DFT results

LDA run on Li2IrZn (F-43m) finished: volume = 12.4 Å³/atom
r²SCAN run on barium thorate (P4/mbm) finished: formation energy = -3.59 eV/atom
r²SCAN run on RuFeP8 (C2) finished: electron effective mass = 0.53 m_e
r²SCAN run on NiHf3H4 (P4/mmm) finished: highest vibration at Γ, without the longitudinal shift = 1350 cm⁻¹, lowest optical vibration = 75 cm⁻¹, frequency of H in step with its own copies = 1208 cm⁻¹
HSE06 run on ZnCu2I2Cl4 (P2) finished: computed least direct gap = 0.58 eV
r²SCAN run on CsK3AuSb (Cmcm) finished: density = 4.10 g/cm³, cohesive energy = 1.98 eV/atom
r2SCAN+rVV10 run on Ca2Sn3Te5 (R-3m) finished: volume = 32.1 Å³/atom
r²SCAN run on BeLi2O2 (Pbcn), temperature: 300 finished: lattice thermal conductivity in its best direction at 300 K by the Boltzmann equation in r2SCAN = 9.15 W/(m K), mean lattice thermal conductivity with one isotope of each element at 300 K by the Boltzmann equation in r2SCAN = 7.59 W/(m K), mean width of the phonons, as a share of their frequency, in r2SCAN at 300 K = 3.0 %, share of the heat-carrying phonons' scattering that is by four-phonon collisions at 300 K by the Boltzmann equation in r2SCAN = 13 %, free path beyond which half of the heat is carried at 300 K by the Boltzmann equation in r2SCAN = 15.5 nm
r²SCAN run on NbTiInN4 (Ima2) finished: volume = 12.3 Å³/atom
r²SCAN run on NaBiW2O8 (I-4) finished: hydrostatic piezoelectric coefficient = 0.0 pC/N, largest piezoelectric shear coefficient = 17.1 pC/N, largest coupling of a shear thickness vibration = 2.7 %
DD-r2SCANH with spin-orbit coupling run on Ba2GeI6 (P31m) finished: computed band gap = 3.58 eV
an independent-particle absorption spectrum (r2SCAN, shifted to HSE06's gap) run on CuCs2As (Cmcm), gap: HSE06, wavelength: 589, thickness: 500 finished: computed height of the onset of absorption above the band gap = 0.09 eV, spread of the onset of absorption between polarisations = 0.22 eV, absorption coefficient at 589 nm = 11.00 per μm, limiting solar efficiency of a film 500 nm thick = 25.1 %, refractive index at 589 nm = 3.22, birefringence at 589 nm = 1.020
r2SCAN+rVV10 run on La6Si4I5 (Amm2) finished: magnetic moment = 0.00 μB/atom
HSE06 run on ZnK2SbCl (P63/mmc) finished: computed least direct gap = 1.47 eV, computed band gap with spin-orbit coupling = 1.26 eV, density = 3.13 g/cm³, energy above competing phases = 3 meV/atom
PBEsol run on CaNi2As2 (I4/mmm) finished: resistivity at 300 K = 24.3 μΩ cm
r²SCAN run on SnCs2SbAs (C2/m) finished: magnetic moment = 0.00 μB/atom